r2SCAN run on Ca₃Pd₈Au (Cm, no. 8), neutral V_Pd center (site 1 of 4), supercell of 36 atoms finished: mean outward relaxation of the nearest neighbours around the defect = -0.075 Å, largest displacement magnitude among host-lattice atoms = 0.101 Å
r2SCAN+D3(BJ)-ATM run on Hf3CSb (Cmcm) finished: N(E) within ~0.4 eV of EF = 0.384 states/eV per atom
PBEsol run on Mn2FePd3Ni6 (Amm2), neutral Ni vacancy (next to 2 Fe, 2 Mn, 4 Ni and 4 Pd), 24-atom cell, from the pure elements finished: formation energy = 1.80 eV
r2SCAN+rVV10 run on Hf₂TaS₄Se₂ (P3m1, no. 156), neutral V_S center (site 2 of 4), supercell of 36 atoms (remark: doubtful: the average over energy may be far from the value at the Fermi level itself, and can even change the other way) finished: N(E) within ~0.4 eV of EF = 0.213 states/eV per atom
BEEF-vdW run on Cu2CdGeSSe3 (Cm), (010) surface, 8.0 Å film finished: VBM depth below vacuum = 5.65 eV
PBEsol run on Ag₇In₂Sn (Cm, no. 8) finished: formation energy from the elements = -0.04 eV/atom
PET-OMat-S (machine-learned potential) run on Ti₁₁PbAl₄O₂ (P4mm, no. 99), middle pair finished: binding energy Eb of the defect pair (negative for attraction) = 0.741 eV
GAM run on Ir₂AuTe₄ (Fd3̄m, no. 227), neutral V_Ir center, supercell of 56 atoms finished: N(E) within ~0.4 eV of EF = 0.475 states/eV per atom
HSE06 run on vanadium nitride (VN) (I4₁md, no. 109) finished: calculated bandgap = 0.39 eV [expt.: VN (NaCl type, Fm-3m): band gap 0 eV (a metal, no gap)]
r2SCAN run on Y₂IrNi₃As₄ (P4̄m2, no. 115), Si_As center (site 1 of 3), on 1 of 16 sublattice sites finished: N(E) within ~0.4 eV of EF = 0.479 states/eV per atom
r2SCAN run on In₆NPSb₄ (Pmm2, no. 25), neutral V_In center (next to 2 P and 2 Sb), supercell of 24 atoms finished: N(E) within ~0.4 eV of EF = 0.390 states/eV per atom
PET-MAD-S 1.6 (machine-learned potential) run on In4GaAs4N (I4/m) finished: bulk elastic modulus = 71 GPa
r2SCAN run on ordered In₀.₂₅Ga₀.₇₅P₀.₅As₀.₅ (P4̄m2, no. 115), Ge_P center, on 1 of 8 sublattice sites finished: energy of substitution = 1.52 eV
r2SCAN run on SrAl₂H₂ (P3̄m1, no. 164), (112̄0)-oriented surface, t_film = 6.8 Å finished: N(E) within ~0.2 eV of EF = 0.501 states/eV per atom
PBEsol+DMFT run on TiNb2Ga4 (I4/mmm), (101) surface, 4.2 Å film finished: largest local d moment surviving at long times in the paramagnet = 0.280 μB, largest instantaneous d-shell magnetic moment = 1.762 μB, m*/m_band = 1.161
HSE06 run on InGa₅AlSb₇ (Cm, no. 8), neutral V_Ga center (site 3 of 5), 42-atom cell, chemical potentials of the pure elements (remark: doubtful: it includes the strain energy of another functional's geometry) finished: formation energy = 2.86 eV
r2SCAN run on Ti3AlC2 (P63/mmc), As substituting for Al, 1 in 8 finished: N(E) within ~0.4 eV of EF = 0.295 states/eV per atom
LDA run on UCuSb2 (P4/nmm), (100) surface, 6.4 Å film finished: surface energy σ = 1.26 J/m2
r2SCAN run on ordered Cd₀.₆Hg₀.₄Se₀.₂Te₀.₈ (R3m, no. 160) finished: atomic volume = 34.0 Å³ per atom
BEEF-vdW run on Nb8C3N5 (Amm2), Cl substituting for C (site 2 of 3), 1 in 6 (remark: doubtful: it includes the strain energy of another functional's geometry) finished: energy of substitution = 1.13 eV
r2SCAN run on Ti₅TaRu₆ (Immm, no. 71), neutral Ta_Ru center (next to 2 Ta and 6 Ti), supercell of 24 atoms finished: mean outward relaxation of the nearest neighbours around the defect = 0.015 Å, largest displacement magnitude among host-lattice atoms = 0.029 Å
WC run on PdZn₃ (I4/mmm, no. 139), (100)-oriented surface, t_film = 9.2 Å (remark: doubtful: it includes the strain energy of another functional's geometry) finished: surface energy σ = 1.47 J/m2
r2SCAN+D3(BJ) run on ordered In₀.₈₇₅Ga₀.₁₂₅Se₀.₆₂₅S₀.₃₇₅ (Pm, no. 6) finished: calculated bandgap = 1.02 eV
r2SCAN run on Sc₃Ir₂Zn (P4/mmm, no. 123), (101)-oriented surface, t_film = 12.1 Å finished: workfunction = 3.79 eV
HSEsol run on MgV₄GaC₂ (P6̄m2, no. 187), (112̄0)-oriented surface, t_film = 5.8 Å (remark: doubtful: it includes the strain energy of another functional's geometry) finished: surface energy σ = 2.79 J/m2
PET-MAD-S 1.6 (machine-learned potential) run on Ti₆Al₂N (P3̄m1, no. 164), Ge_Al center, on 1 of 6 sublattice sites finished: energy of substitution = -0.54 eV
r2SCAN run on Sc6As5Se (C2/m) finished: formation energy from the elements = -1.70 eV/atom
PET-OMat-S (machine-learned potential) run on ordered Hf₀.₅Zr₀.₅Ir₃Ge₄ (Cm, no. 8) finished: Voigt–Reuss–Hill shear modulus = 47.66 GPa, aggregate Young's modulus Y (VRH) = 128.5 GPa, ω_max(Γ) of the simulation cell = 277.7 1/cm, mixing energy relative to ZrIr₃Ge₄ and HfIr₃Ge₄ in the Pm structure = -0.049 meV/atom, isotropic Poisson ratio (VRH) = 0.348, speed of sound (longitudinal, polycrystalline) = 4.095 km/s
r2SCAN run on LaYInGa (P4mm), neutral La-on-Y antisite, 32-atom cell finished: N(E) within ~0.4 eV of EF = 0.557 states/eV per atom
HSE06 run on ordered Ga₀.₈Al₀.₂As₀.₂Sb₀.₈ (Cm, no. 8), neutral V_Ga center (site 4 of 4), 30-atom cell, chemical potentials of the pure elements (remark: doubtful: it includes the strain energy of another functional's geometry) finished: formation energy = 3.05 eV
r2SCAN run on PdAu₂Sn₄ (C2/m, no. 12), (010)-oriented surface, t_film = 4.2 Å finished: N(E) within ~0.2 eV of EF = 0.526 states/eV per atom
SOGGA run on LiC₂H₃O₅ (P1, no. 1) finished: calculated largest energy gap near the Fermi level = 3.306 eV, calculated energy gap between occupied and unoccupied states = 3.306 eV